First-principles data

B2GP-PLYP-D3(BJ)//ωB97X-D3(BJ) run on gas-phase DI channel e⁻ + AlH(NiPr₂) → 2e⁻ + Al(NiPr₂)⁺ + H (remark: not checked against measurements) finished: thermodynamic energy threshold E_thr at 0 K = 9.09 eV
B2GP-PLYP-D3(BJ)//ωB97X-D3(BJ) run on gas-phase dissociative electron attachment e⁻ + SbH2(NEtMe) → SbH2 + NEtMe⁻ (remark: not checked against measurements) finished: thermodynamic energy threshold E_thr at 0 K = 1.46 eV
ωB97M-V//ωB97X-D3(BJ) run on gas-phase dissociative electron attachment e⁻ + OEt → MeCHO + H⁻, parent molecule: ethoxyl radical (remark: not checked against measurements; a structure keeps a stray imaginary mode) finished: thermodynamic energy threshold E_thr at 0 K = -0.04 eV
CCSD(T)//ωB97X-D3(BJ) run on H atom elimination upon electron attachment to isolated HOCH₂CH₂OH yielding HOCHCH₂OH⁻ as fragments held weakly together, parent molecule: ethylene glycol (remark: not checked against measurements) finished: thermodynamic energy threshold E_thr at 0 K = 1.30 eV